Al₁₂NbTaTi₂ (P4/mmm)
functional: PBEsol
enthalpy of formation: -0.39 eV atom⁻¹

SnAu₂In₂ (P2₁/m)
functional: r2SCAN+SOC
remark: doubtful: it includes the strain energy of another functional's geometry
enthalpy of formation: -0.23 eV atom⁻¹

W₆NbTa (Imm2)
functional: r2SCAN
enthalpy of formation: -0.08 eV atom⁻¹

GaAlSc₈Y₂N₁₂ (Cm)
functional: PBEsol
remark: doubtful: it relaxed to a cell whose proportions differ from the given one's by over 8%
enthalpy of formation: -1.75 eV atom⁻¹

BaSrCa2Sb2O (I4mm)
functional: r2SCAN
enthalpy of formation: -1.90 eV atom⁻¹

Al₅NAs₄ (Cm)
functional: vdW-DF3-opt2
remark: doubtful: it includes the strain energy of another functional's geometry
enthalpy of formation: -0.56 eV atom⁻¹

VRbN₂ (I4̄2d)
functional: r2SCAN
enthalpy of formation: -0.98 eV atom⁻¹

Al₄Cu₄Pt₂IrCoZr₄ (I4̄2m)
functional: r2SCAN
enthalpy of formation: -0.67 eV atom⁻¹

La4YGa5 (P4/mmm)
functional: HSE06
remark: doubtful: it includes the strain energy of another functional's geometry
enthalpy of formation: -0.65 eV atom⁻¹

ScGeSbTe₄ (Cm)
functional: r2SCAN
enthalpy of formation: -0.46 eV atom⁻¹

Fe3Ge (Pm-3m)
functional: PBEsol
enthalpy of formation: -0.13 eV atom⁻¹

Ag2Cu7 (Immm)
functional: r2SCAN+D4
enthalpy of formation: 0.06 eV atom⁻¹

SnGe5C2 (Pmm2)
functional: r2SCAN
enthalpy of formation: 0.57 eV atom⁻¹

Ag₃SiTe₄ (Pmn2₁)
functional: MACE-MPA-0 (machine-learned potential)
enthalpy of formation: -0.11 eV atom⁻¹

Si5GeC4 (Imm2)
functional: PET-OMat-S (machine-learned potential)
enthalpy of formation: 0.00 eV atom⁻¹

monoclinic ScNa₃F₆
functional: r2SCAN
enthalpy of formation: -3.52 eV atom⁻¹

WMoIrAg (Pmma)
functional: r2SCAN+SOC
remark: doubtful: it includes the strain energy of another functional's geometry
enthalpy of formation: 0.18 eV atom⁻¹

AlZnNi₄Zr₂ (P3̄m1)
functional: SevenNet-0 (machine-learned potential)
enthalpy of formation: -0.53 eV atom⁻¹

Pt2NiAg (P4/mmm)
functional: r2SCAN-L
remark: doubtful: it includes the strain energy of another functional's geometry
enthalpy of formation: -0.04 eV atom⁻¹

MgLaAgIn (F-43m)
functional: OFR2
remark: doubtful: it includes the strain energy of another functional's geometry
enthalpy of formation: -0.38 eV atom⁻¹

Mo₄Sc₄B₃C₃ (P1̄)
functional: r2SCAN
enthalpy of formation: -0.42 eV atom⁻¹

Mn₈Co₂PtFe (Pm)
functional: HSE06
remark: doubtful: the cell isn't fully relaxed
enthalpy of formation: -0.05 eV atom⁻¹

Ru₄VSc₃ (P4/mmm)
functional: r2SCAN
enthalpy of formation: -0.56 eV atom⁻¹

Ta8Pt (I4/mmm)
functional: r2SCAN+SOC
remark: doubtful: it includes the strain energy of another functional's geometry
enthalpy of formation: -0.21 eV atom⁻¹